Computed values

## WRu (No. 166)
GGA-PBEsol results
electronic DOS in a window of about ±0.2 eV centered on the Fermi energy: 0.933 states/eV per atom
avg. Fermi velocity vF: 5.621 10⁵ m/s

## Pt2MgCoO4 (No. 10)
r2SCAN meta-GGA results
remark: doubtful: the average over energy may be far from the value at the Fermi level itself, and can even change the other way
electronic DOS in a window of about ±0.2 eV centered on the Fermi energy: 0.475 states/eV per atom

## Cu2NCl (No. 156)
MS2 results
electronic DOS in a window of about ±0.2 eV centered on the Fermi energy: 0.585 states/eV per atom
avg. Fermi velocity vF: 3.132 10⁵ m/s
spin polarization near EF: -32.55 %
largest atomic spin magnetic moment: 0.275 μ_B

## Ti2Mo2CN (I-4m2), at 6 GPa
r2SCAN meta-GGA results
electronic DOS in a window of about ±0.2 eV centered on the Fermi energy: 0.791 states/eV per atom

## B11 TiAg, at 1.5 GPa
vdW-DF2 results
remark: doubtful
electronic DOS in a window of about ±0.2 eV centered on the Fermi energy: 0.545 states/eV per atom
avg. Fermi velocity vF: 3.329 10⁵ m/s

## MgAg5Cd4 (No. 123), (110) in-plane biaxial strain of -3%, no out-of-plane cell relaxation
GGA-PBE results
electronic DOS in a window of about ±0.2 eV centered on the Fermi energy: 0.239 states/eV per atom

## EuGe2 (P6/mmm), +3% biaxial strain in the (0001) plane
DFT-LDA results
remark: doubtful
electronic DOS in a window of about ±0.2 eV centered on the Fermi energy: 0.856 states/eV per atom
spin polarization near EF: 53.83 %

## BaPdNiAs2 (No. 119), (110) in-plane biaxial strain of +1%, no out-of-plane cell relaxation
vdW-DF results
electronic DOS in a window of about ±0.2 eV centered on the Fermi energy: 0.776 states/eV per atom
energy difference ΔE with respect to the unstrained lattice: 1.789 meV/atom
average in-plane normal stress (+ tensile, − compressive): 1.036 GPa

## L12 TiRh3
rSCAN results
electronic DOS in a window of about ±0.2 eV centered on the Fermi energy: 0.860 states/eV per atom

## cubic TaN
r2SCAN+rVV10 results
electronic DOS in a window of about ±0.2 eV centered on the Fermi energy: 0.395 states/eV per atom

## B19 TiPd (No. 51), +1.5% strain applied along the [010] axis
GGA-PBE results
electronic DOS in a window of about ±0.2 eV centered on the Fermi energy: 1.294 states/eV per atom
avg. Fermi velocity vF: 2.698 10⁵ m/s
energy difference ΔE with respect to the unstrained lattice: 2.245 meV/atom
σ_uniaxial (tensile > 0): 2.868 GPa

## K2TaBiO6 (No. 99), fixed K2TaNbO6 cell
DFT-LDA results
remark: doubtful
electronic DOS in a window of about ±0.2 eV centered on the Fermi energy: 0.151 states/eV per atom